First-principles data

crystal	space group	case	functional	remark	result
outward diffusion of H at the N-terminated ε-TaN(10-11) surface	-	1.2 H atoms/nm², from its most stable site 2.15 to 4.3 Å deep to that up to 2.15 Å deep	r2SCAN+rVV10 on rescaled rev-vdW-DF2 geometries	not checked against measurements; the saddle leads to a state with a displaced host atom; not the effective barrier, as the route passes a lower minimum that would trap the atom	saddle-point energy relative to the initial site, ZPE not included 1.24 eV
reaction Co(acac)2* → Co(CH3C(O)CHC(CH2)O)(acac)* + H* on Si-terminated CoSi2(111) precovered with 5.4 Cl per nm²	-	1.49 nm² cell, acac: acetylacetonate	rev-vdW-DF2	-	C-H bond length in the transition state (breaking bond) 1.45 Å; transition-state imaginary-mode wavenumber with immobile slab atoms, sign dropped 927 cm⁻¹; Bader charge on the adsorbate in the transition state (net) -0.92 e; zero-point vibrational energy correction to the forward reaction barrier -0.13 eV
indium gallium oxide (amorphous, 1 In per 1 Ga)	-	In atom (bonded to 5 O and 1 H; to 6 O without the defect; 2.02 Å from the defect) at an O vacancy with one H 3.2 Å away (charge -1; as H on metal; the missing O was bonded to 3 In and 1 Ga; the metals nearest to the vacant site are Ga at 1.7 Å, In at 1.8 Å, In at 2.5 Å, Ga at 3.6 Å and Ga at 3.7 Å)	HSE06 on r2SCAN geometries	such values missed their lab check, which had only other elements; a learned potential made the glass; metals trap two of the electrons, and in HSE06 such forms are almost never as stable as charge +1	C_Q (e²qQ/h) of ¹¹⁵In -271 MHz
near-interface V_Ga at Al2O3/GaN(0001)	-	0.8 Å into the GaN from interface 1, the Ga face, (0001), of GaN against Al2O3	r2SCAN	one site in one model; a metastable level in HSE06; the defect moves or rebonds away from this site; includes a wider rearrangement of the stack; a broken-symmetry spin state; the same calculation in HSE06 missed its lab check	thermodynamic charge-state transition energy (+1/0) from the valence band top of GaN 1.06 eV
HfO2 in the antipolar Pbca structure, dual-substituted on the cation sublattice with 6.25% La and 6.25% Nb	-	clamped to the polar phase's (001) plane at -2% biaxial strain, in its own lowest orientation, one quasi-random Hf28La2Nb2O64 cell	r2SCAN+rVV10	not checked against measurements	film energy relative to the polar orthorhombic phase (Pca2_1) film -46.4 meV per formula unit
α-cristobalite SiO2(101) surface with a coverage of 4.9 F/nm²	-	etch step (*O)SiF3 + HF(g) + NH3(g) → *OH + NH3(g) + SiF4(g) (HF breaking the last Si-O back bond, with NH3 as the proton's relay; once the site has reacted with 2 HF), 1.63 nm² cell	rev-vdW-DF2//r2SCAN+rVV10	r2SCAN+rVV10 missed its lab check on barriers; a barrierless path may exist; a higher saddle may lie on the way; the saddle covers only a later part of the step	kinetic barrier from the starting point of the reaction pathway 0.39 eV; transition-state energy relative to the separated reactants -1.23 eV; overall energy barrier (largest increase from any state to a subsequent one, including desorption) 1.43 eV
InGaZnO4	P2/m, #10	W_In center, Ga and Zn ordered in rows, charge +2, spin 1/2, on the In site with 6 O at a mean 2.19 Å, about Ci symmetry, nucleus: O with 1 Ga at 2.03 Å, 1 W at 2.04 Å and 2 In at 2.29 to 2.30 Å, 2.04 Å from the atom with the most spin, mean of 2 alike	r2SCAN on HSE06 geometries	sensitive to the k-mesh; in a test radical the isotropic part was over 25% off the all-electron value	Fermi contact hyperfine coupling a_iso of ¹⁷O -7.63 MHz; axial component of the ¹⁷O hyperfine tensor, (A∥ − A_iso)/2 -3.46 MHz
missing C atom near the SiO2/4H-SiC(11-20) interface	-	2.3 Å into the 4H-SiC from interface 1, at a site bonded to 4 Si	HISS	one site in one model; the carrier is trapped on other atoms nearby; involves a charge that breaks a bond of the interface's own; the same calculation in HSE06 missed its lab check	disproportionation energy U_eff for 2 D^q → D^(q+1) + D^(q−1), q = +1 1.42 eV; disproportionation energy U_eff for 2 D^q → D^(q+1) + D^(q−1), q = 0 0.98 eV; disproportionation energy U_eff for 2 D^q → D^(q+1) + D^(q−1), q = -1 0.91 eV
bilayer of a-ZrO2 on top of a-Al2O3	-	O atom (bonded to 2 Al at 1.72 to 1.76 Å with an angle of 139°; 5.2 Å from the defect's centre; 5.5 Å into the amorphous Al2O3 from the interface) at an O vacancy (charge 0; 3.0 Å into the amorphous Al2O3 from the interface) in a stack	HSE06 ΔSCF	atoms' shifts narrowly missed their lab check; one small model of the interface; includes this model's interface dipole	O 1s CLS vs. mean BE inside defect-free a-ZrO2 0.28 eV
H-terminated 4H-SiC(000-1) (one H per top C atom) after adsorption of 8.1 H per nm²	-	removal of one surface atom as SiH4(g), 0.98 nm² cell	r2SCAN+rVV10	not checked against measurements; a rebuilt layer, which a real surface needn't reach; an upper bound; its electronic state is in doubt; not fully relaxed; on the hexagonally stacked one of this polytype's two terraces	minimum removal energy over the sites sampled, any ligands coming from the surface 4.06 eV
one Fe atom on suspended single-layer 1T-HfS2 with a closest-spaced pair of V_S, one per face	-	-	rev-vdW-DF2 on r2SCAN+rVV10 geometries	the same calculation in r2SCAN+rVV10 missed its lab check	energy at the top of the pass-through path measured from the adatom state on the pristine monolayer 0.89 eV
rearranged form of fluorinated wurtzite ZnO(10-10), with F	-	recoil ejection of O from the surface, kick along the outward normal to the O atom, which has 4 O-Zn bonds to the surface and lies 1.75 Å below the highest atom, 1.34 nm² cell at 0 K, one trajectory after a recoil of 7.915 eV	r2SCAN molecular dynamics	-	force pulling the O atom back toward the surface at 5.63 fs 3.16 eV/Å; force pulling the O atom back toward the surface at 11.93 fs 4.03 eV/Å; force pulling the O atom back toward the surface at 18.26 fs 4.28 eV/Å; force pulling the O atom back toward the surface at 27.92 fs 1.78 eV/Å; force pulling the O atom back toward the surface at 40.06 fs 1.34 eV/Å; force pulling the O atom back toward the surface at 55.95 fs 0.62 eV/Å